DFT results

## ScPd5Te [P4/mmm], neutral scandium vacancy, supercell of 28 atoms
optB88-vdW results
density of states within about 0.4 eV of the Fermi level: 0.379 states/eV per atom

## MgLa2Pt3Zn4 [C222]
optPBE-vdW results
density of states within about 0.4 eV of the Fermi level: 0.531 states/eV per atom